First-principles data

Task: estimate the DFT (r2SCAN) result for the (112) surface of FeRh in P4/nmm.
Answer: surface energy γ 2.4 J/m²

Q: What does DFT (r2SCAN) give for the (310) surface of Sr10Ca2Ga4Al10O32Te in I-4?
A: The surface energy γ is 1.1 J/m².

Task: estimate the DFT (r2SCAN) result for the (001) face of Ca1 Nb1 O3 in P-1, No. 2.
Answer: surface energy γ 1.1 J/m²

Task: estimate the DFT (r2SCAN) result for the (311) surface of Mg4As2Se in Fd-3m (remark: may be polar).
Answer: surface energy γ 0.8 J/m²

Task: estimate the DFT (r2SCAN) result for the (010) face of Hf1 O32 Rb32 Ti7 in P1, No. 1.
Answer: surface energy γ 0.5 J/m²

Q: What does DFT (r2SCAN) give for the (101) face of Al2 Li2 N4 O1 Sr3 in P21/c, No. 14?
A: The surface energy γ is 0.7 J/m².

Q: What does DFT (r2SCAN) give for the (112) face of Ag1 Hg1 Pd4 Y1 in I-4m2, No. 119?
A: The surface energy γ is 1.1 J/m².

Q: What does DFT (r2SCAN) give for the (211) face of Ni2 Sc1 in Fd-3m, No. 227 (ISPIN = 1)?
A: The surface energy γ is 2.1 J/m².